Computed values

According to r²SCAN, tetragonal BeCo₃ in P4/mmm has a density ρ of 7.80 g cm⁻³, a cohesive energy per atom of 4.56 eV atom⁻¹ and a density of states at the Fermi level of 0.629 per eV per atom.
At the r²SCAN level, orthorhombic scandium digermanide (ScGe₂) in Cmcm shows a density ρ of 5.72 g cm⁻³, a cohesive energy per atom of 4.50 eV atom⁻¹ and a density of states at the Fermi level of 0.37 per eV per atom.
At the r²SCAN+rVV10 level, trigonal MgSr₃As₆O₁₈I₂ in P3 shows a density ρ of 4.51 g cm⁻³, a formation energy with respect to competing phases of 56 meV per atom and a cohesive energy per atom of 4.57 eV atom⁻¹.
According to r²SCAN, monoclinic FeSrBa₂N₃ in P2₁/m has a density ρ of 5.41 g cm⁻³, a formation energy with respect to competing phases of 100 meV per atom and a cohesive energy per atom of 4.22 eV atom⁻¹.
At the r²SCAN level, monoclinic SrK₃F₅ in P2₁/m shows a density ρ of 3.06 g cm⁻³ and a cohesive energy per atom of 4.29 eV atom⁻¹.
At the r²SCAN level, AuGa3O6 in Pmna shows a density ρ of 7.07 g cm⁻³, a formation energy with respect to competing phases of 81 meV per atom and a cohesive energy per atom of 4.42 eV atom⁻¹.
At the r²SCAN level, trigonal TaB₆ in P3̄m1 shows a density ρ of 7.00 g cm⁻³, a formation energy with respect to competing phases of 154 meV per atom, a cohesive energy per atom of 6.63 eV atom⁻¹ and a density of states at the Fermi level of 0.18 per eV per atom.
At the r²SCAN level, triclinic AlNiCo₃Si₃ in P1 shows a density ρ of 6.62 g cm⁻³, a formation energy with respect to competing phases of 20 meV per atom, a cohesive energy per atom of 5.06 eV atom⁻¹ and a density of states at the Fermi level of 0.14 per eV per atom.
According to r²SCAN, TlRhO3 in Cmcm has a density ρ of 10.15 g cm⁻³, a formation energy with respect to competing phases of 69 meV per atom, a cohesive energy per atom of 4.02 eV atom⁻¹ and a density of states at the Fermi level of 0.08 per eV per atom.
According to r²SCAN, rhombohedral AlFe₃NbHf in R3m has a density ρ of 8.98 g cm⁻³, a formation energy with respect to competing phases of 22 meV per atom, a cohesive energy per atom of 5.32 eV atom⁻¹ and a density of states at the Fermi level of 0.64 per eV per atom.
According to r²SCAN+rVV10, orthorhombic Si₂O₃NH in I2₁2₁2₁ has a density ρ of 1.95 g cm⁻³ and a cohesive energy per atom of 5.84 eV atom⁻¹.
According to r²SCAN+U, Li2Ni3O5 in C2/m has a density ρ of 5.28 g cm⁻³, a formation energy with respect to competing phases of 16 meV per atom and a density of states at the Fermi level of 0.18 per eV per atom.
At the r²SCAN level, triclinic GaInSrO₄ in P1̄ shows a density ρ of 5.69 g cm⁻³ and a cohesive energy per atom of 4.91 eV atom⁻¹.
At the r²SCAN+U level, orthorhombic TiCrPt₂O₆ in Cmmm shows a density ρ of 8.68 g cm⁻³, a formation energy with respect to competing phases of 190 meV per atom and a density of states at the Fermi level of 0.30 per eV per atom.
At the r²SCAN+rVV10 level, CoAlCrBSe6 in P1 shows a density ρ of 5.05 g cm⁻³, a formation energy with respect to competing phases of 91 meV per atom, a cohesive energy per atom of 4.03 eV atom⁻¹ and a density of states at the Fermi level of 0.33 per eV per atom.
At the HSE06 level, orthorhombic TiAuO₃ in Cmmm shows a density ρ of 8.31 g cm⁻³.
According to r²SCAN, RbPO3 in R3m has a density ρ of 2.96 g cm⁻³, a formation energy with respect to competing phases of 272 meV per atom and a cohesive energy per atom of 4.71 eV atom⁻¹.
According to r²SCAN, rhombohedral W₅Si₂ in R3̄m has a density ρ of 15.42 g cm⁻³, a formation energy with respect to competing phases of 329 meV per atom, a cohesive energy per atom of 6.83 eV atom⁻¹ and a density of states at the Fermi level of 0.57 per eV per atom.
According to r²SCAN+rVV10, tetragonal Mn₂KS₂ in I4/mmm has a density ρ of 3.51 g cm⁻³, a formation energy with respect to competing phases of 107 meV per atom and a cohesive energy per atom of 3.86 eV atom⁻¹.
According to r²SCAN, monoclinic MoY₃N₅ in C2/m has a density ρ of 5.39 g cm⁻³, a formation energy with respect to competing phases of 51 meV per atom and a cohesive energy per atom of 6.10 eV atom⁻¹.
At the r²SCAN level, cubic beryllium phosphide (Be₃P₂) in Ia3̄ shows a density ρ of 2.23 g cm⁻³, a formation energy with respect to competing phases of 28 meV per atom and a cohesive energy per atom of 3.94 eV atom⁻¹. Experiment gives Be3P2 (Ia-3) a density of 2.24 g/cm³ (cubic, 298 K).
At the r²SCAN level, triclinic Hg₂CuSi₂F₁₃ in P1̄ (NM calculation) shows a density ρ of 4.80 g cm⁻³, a cohesive energy per atom of 3.90 eV atom⁻¹ and a density of states at the Fermi level of 0.315 per eV per atom.
According to r²SCAN, Ba3YInSb4 in P-1 has a density ρ of 5.27 g cm⁻³, a formation energy with respect to competing phases of 115 meV per atom and a cohesive energy per atom of 3.61 eV atom⁻¹.
According to r²SCAN, tetragonal FeMn₉ in P4/mmm has a density ρ of 6.42 g cm⁻³, a formation energy with respect to competing phases of 23 meV per atom, a cohesive energy per atom of 3.35 eV atom⁻¹ and a density of states at the Fermi level of 0.80 per eV per atom.
At the r²SCAN level, tetragonal Co₂CrNb in P4/mmm shows a density ρ of 8.27 g cm⁻³, a formation energy with respect to competing phases of 50 meV per atom, a cohesive energy per atom of 4.86 eV atom⁻¹ and a density of states at the Fermi level of 0.58 per eV per atom.
At the r²SCAN level, InAl3N4 in R3m shows a density ρ of 4.49 g cm⁻³, a formation energy with respect to competing phases of 107 meV per atom and a cohesive energy per atom of 5.18 eV atom⁻¹.
According to r²SCAN+rVV10, Rb4PtC2I2 in C2/m has a density ρ of 3.97 g cm⁻³, a formation energy with respect to competing phases of 88 meV per atom and a cohesive energy per atom of 3.83 eV atom⁻¹.
At the r²SCAN level, LiAgSn2F10·2H2O in P1 shows a density ρ of 4.19 g cm⁻³, a formation energy with respect to competing phases of 20 meV per atom and a cohesive energy per atom of 3.85 eV atom⁻¹.
According to r²SCAN+rVV10, orthorhombic Bi₂AlIn in Pccm has a density ρ of 7.70 g cm⁻³, a formation energy with respect to competing phases of 69 meV per atom, a cohesive energy per atom of 2.82 eV atom⁻¹ and a density of states at the Fermi level of 0.21 per eV per atom.
At the r²SCAN level, rhombohedral PtNi in R3̄m shows a density ρ of 15.74 g cm⁻³, a formation energy with respect to competing phases of 20 meV per atom, a cohesive energy per atom of 5.28 eV atom⁻¹ and a density of states at the Fermi level of 0.61 per eV per atom.
At the r²SCAN level, orthorhombic Cu₅Zr₃ in Cmcm (NM calculation) shows a density ρ of 7.69 g cm⁻³, a cohesive energy per atom of 4.68 eV atom⁻¹ and a density of states at the Fermi level of 0.86 per eV per atom.
According to r²SCAN+rVV10, trigonal Nb₂Zn₂Se₅ in P3̄m1 (NM calculation) has a density ρ of 6.23 g cm⁻³, a cohesive energy per atom of 4.11 eV atom⁻¹ and a density of states at the Fermi level of 0.456 per eV per atom.